Computed values

| compound | space group | system | functional | remark | result |
|---|---|---|---|---|---|
| Sc2BiSbO8 | Cmmm, no. 65 | - | LDA | doubtful: it includes the strain energy of another functional's geometry | formation energy -2.53 eV/atom |
| TiV2 | Fd-3m, no. 227 | niobium incorporated on the titanium sublattice (Nb_Ti), 1 in 8 | MVS | - | density of states within about 0.4 eV of the Fermi level 2.101 states/eV per atom |
| LaInZnSe3 | P2_1/m, no. 11 | - | mBJ | - | hole mass (harmonic mean over directions) 0.515 m_e |
| Ti4InSbN2(11-20) | P-6m2, no. 187 | 6.3 Å film | HSE06 | - | density of states within about 0.2 eV of the Fermi level 0.393 states/eV per atom |
| Zr2Se(11-20) | P6_3/mmc, no. 194 | 6.9 Å film | BEEF-vdW | - | density of states within about 0.2 eV of the Fermi level 0.991 states/eV per atom |
| NbPd3 | P6_3/mmc, no. 194 | - | PET-OMat-S (machine-learned potential) | - | elastic constant C44 58.55 GPa; Poisson's ratio (Hill average) 0.319; longitudinal speed of sound in a polycrystal 5.219 km/s; transverse speed of sound in a polycrystal 2.689 km/s; elastic Debye temperature 358.6 K |
| HfVS4 | P-3m1, no. 164 | bismuth incorporated on the hafnium sublattice (Bi_Hf), 1 in 6 | r2SCAN | doubtful: it includes the strain energy of another functional's geometry | substitution energy 5.97 eV |
| CdHgZn6TeSe7 | Cm, no. 8 | - | PBEsol | - | calculated band gap 0.41 eV |
| Au4Cu | I4/m, no. 87 | - | TM | doubtful: it includes the strain energy of another functional's geometry | formation energy 0.00 eV/atom |
| Ga2S2Te | I41md | Hf substituting for Ga, 1 in 16 | r2SCAN+D3(BJ)-ATM | - | net spin moment of the cell 1 μB; largest spin moment on one atom 0.373 μB |
| Bi2CuO4 (bismuth cuprate) | I4/mmm, no. 139 | - | BEEF-vdW | - | density of states within about 0.4 eV of the Fermi level 0.309 states/eV per atom |
| Na8Cu5O10 | Cm | neutral Cu vacancy (site 2 of 3), 46-atom cell | PBEsol | - | density of states within about 0.4 eV of the Fermi level 0.277 states/eV per atom; spin polarisation near the Fermi level 22.12 %; net spin moment of the cell 2.527 μB; largest spin moment on one atom 0.261 μB |
| LaAu9Zn3 | P-1, no. 2 | neutral gold vacancy defect (Vac_Au) (12-fold site), 26-atom cell, from the pure elements | HSE06 | doubtful: it includes the strain energy of another functional's geometry | formation energy 0.72 eV |
| AlB2 | P6/mmm | Mo substituting for Al, 1 in 24 | HSE06 | doubtful | density of states within about 0.4 eV of the Fermi level 0.108 states/eV per atom |
| WTlOBr4 | C2/m, no. 12 | neutral bromine vacancy defect (Vac_Br) (site 1 of 2), 28-atom cell | PBEsol | - | density of states within about 0.4 eV of the Fermi level 0.588 states/eV per atom |
| Sc4BBr3Cl2 | P-1, no. 2 | iodine incorporated on the bromine sublattice (I_Br) (site 1 of 2), 1 in 9 | LDA | doubtful: it includes the strain energy of another functional's geometry | substitution energy 0.86 eV |
| C15 NbCo2 | Fd-3m | Mg substituting for Co, 1 in 16 | PBEsol | - | substitution energy 1.44 eV |
| Sc2Ga3AlN6(010) | Cmmm, no. 65 | 12.8 Å film | sX-LDA | - | ionization energy 4.33 eV |
| ScInAlN3 | C2/c, no. 15 | - | HSE06 | doubtful: it includes the strain energy of another functional's geometry | formation energy -0.92 eV/atom |
| SnSSe | C2/c | sheet, 2 layers | rVV10 | - | ionization energy 6.42 eV |
| Zr2FeIn(110) | P4/mmm, no. 123 | 4.4 Å film | PBEsol | - | mean distance to the nearest neighbour 2.606 Å; distance between the film's outermost nuclei 2.223 Å; shortest distance between two atoms 2.433 Å |
| RhPdCuIn | F-43m, no. 216 | neutral indium vacancy defect (Vac_In), 32-atom cell | r2SCAN | - | mean outward shift of the defect site's first shell of neighbours -0.144 Å; largest shift of a host atom 0.203 Å |
| Hf4S5Te3 | Pm, no. 6 | selenium incorporated on the tellurium sublattice (Se_Te) (site 3 of 3), 1 in 6 | HSE06+D3(BJ) | - | substitution energy -0.78 eV |
| Al6P2AsSb3 | P3m1, no. 156 | neutral phosphorus on the arsenic site (P_As), 48-atom cell, from the pure elements | PBEsol | - | formation energy -0.14 eV |
| Mg4YCu | Cmmm, no. 65 | aluminum incorporated on the magnesium sublattice (Al_Mg) (site 6 of 6), 1 in 32 | PBEsol | - | substitution energy -0.11 eV |
| TiV3C2Ge2 | P3m1 | - | PBEsol | - | density of states within about 0.4 eV of the Fermi level 0.600 states/eV per atom |
| Pd2Si (dipalladium silicide) | P31m, no. 157 | tungsten incorporated on the palladium sublattice (W_Pd) (4-fold site), 1 in 18 | rev-vdW-DF2 | doubtful: it includes the strain energy of another functional's geometry | substitution energy 2.83 eV |
| CaAu4Al8Si | P4mm | neutral Au-on-Al antisite (site 1 of 4), 28-atom cell | r2SCAN | - | mean outward shift of the defect site's first shell of neighbours 0.083 Å; largest shift of a host atom 0.102 Å |
| Y3NbRu4 | P4/mmm | (110) surface, 6.9 Å film | PET-OMat-S (machine-learned potential) | - | surface energy 1.57 J/m2 |
| Zr2NbIn | P4/mmm | (110) surface, 12.4 Å film | HSE12s+SOC | - | calculated band gap 0.00 eV |
| ZrTa3C4 | I4/mmm | neutral Zr-on-Ta antisite (site 2 of 2), 40-atom cell, from the pure elements | r2SCAN+D3(BJ)+SOC | doubtful: it includes the strain energy of another functional's geometry | formation energy -0.96 eV |
| CaRuRhC2 | I-4m2, no. 119 | manganese incorporated on the ruthenium sublattice (Mn_Ru), 1 in 5 | LDA | - | density of states within about 0.4 eV of the Fermi level 0.373 states/eV per atom |